Formula; Space group; Case; Theory; Remark; ΔE_sub [eV]
AlV3; P4/mmm, tetragonal; chromium on the vanadium site (9-fold site), 1 in 24; r2SCAN meta-GGA; -; 0.65
Sc3IrGa3; C2/m; Hg substituting for Ga (next to 1 Ga and 3 Ir), 1 in 18; DFT (PBEsol); doubtful: it relaxed to a cell whose proportions differ from the given one's by over 8%; 1.04
Pt2Ag3; R-3m; Cd substituting for Ag (next to 6 Ag and 6 Pt), 1 in 21; BEEF-vdW; doubtful: it includes the strain energy of another functional's geometry; -0.49
Ga2MgPd4Sc; P4/mmm, tetragonal; cobalt on the palladium site, 1 in 16; DFT (PBEsol); -; 1.22
AgBiP2S6; P-1, triclinic; chlorine on the sulfur site (site 2 of 6), 1 in 24; TM; doubtful: it includes the strain energy of another functional's geometry; 0.71
Hg4SSe3; P3m1; P substituting for S, 1 in 4; DFT-LDA; doubtful: it includes the strain energy of another functional's geometry; 1.40
AgCu2Ni3Sn2; P-4m2, tetragonal; platinum on the silver site, 1 in 4; HSE06 hybrid DFT; doubtful: it relaxed to a cell whose proportions differ from the given one's by over 8%; -1.34
B-type scandium oxide; C2/m, monoclinic; tin on the scandium site (site 3 of 3), 1 in 12; DFT (PBEsol); -; 6.69
rock-salt cadmium sulfide; Fm-3m, cubic; selenium on the cadmium site, 1 in 27; MACE-MPA-0 (machine-learned potential); -; 2.15
Zn3Se2Te; Imm2; Sb substituting for Se, 1 in 10; PET-OMAD-S (machine-learned potential); -; 2.01
Al2CaMgPt2; P-3m1, trigonal; zinc on the aluminum site, 1 in 12; PET-OMAD-S (machine-learned potential); -; 0.53
AuFe2Hf5; I4/mcm, tetragonal; niobium on the hafnium site (14-fold site), 1 in 20; DFT (PBEsol); -; 0.61
CN2Ti2V; I4/mmm, tetragonal; molybdenum on the vanadium site, 1 in 5; DFT (PBEsol); -; 1.19
Hf4In2BN; P-3m1; Si substituting for In, 1 in 8; PET-OMat-S (machine-learned potential); -; 0.07
GePd7; Fm-3m, cubic; tin on the germanium site, 1 in 4; TPSS; doubtful: it includes the strain energy of another functional's geometry; -0.62
D022 tantalum trialuminide; -; rhenium on the aluminum site (site 1 of 2), 1 in 27; DFT (PBEsol); -; 1.65
CaCo6As4; P-6m2; Rh substituting for Co (11-fold site), 1 in 18; SOGGA; -; -0.32
EuH2C2O6; Amm2, orthorhombic; silicon on the carbon site (site 1 of 3), 1 in 8; r2SCAN meta-GGA; -; -1.04
TaTe2Br2; C2/m; As substituting for Te (4-fold site), 1 in 16; r2SCAN+rVV10; -; -0.03
tin disulfide; R-3m, rhombohedral; magnesium on the tin site (site 1 of 2), 1 in 12; HSE06 hybrid DFT; doubtful: it includes the strain energy of another functional's geometry; 1.67
LaPt4Si4Th; C2/m, monoclinic; arsenic on the silicon site (site 2 of 2), 1 in 12; MS-PBEl; doubtful: it includes the strain energy of another functional's geometry; -0.13
CdSeTeZn; Pmn21, orthorhombic; copper on the zinc site, 1 in 8; r2SCAN meta-GGA; -; 1.53
Al; Immm; Nb substituting for Al, 1 in 48; DFT (PBEsol); doubtful; -1.01
Co2Si2Zr; I4/mmm, tetragonal; germanium on the silicon site, 1 in 10; OFR2; doubtful: it includes the strain energy of another functional's geometry; 0.77